{"compound": "(10-10) trigonal NbMo2 surface", "space_group": "P-3m1", "system": "film 15.5 angstroms in thickness", "method": "MACE-MPA-0 (machine-learned potential)", "surface energy per unit area [J/m2]": 2.98}